Simulation summary

OH-covered anatase TiO2(001) with 4.7 nm⁻² on-top OH, after one-for-one F-for-OH exchange of 4.7 OH nm⁻², periodic surface cell, 1.28 nm² in area by r2SCAN+rVV10 (remark: from a provisional projection) → arithmetic mean of the F-Ti ICOHP over added F atoms bonded to 1 Ti -6.43 eV, average covalent bond order ICOBI between F and Ti for newly added F bonded to 1 Ti 0.95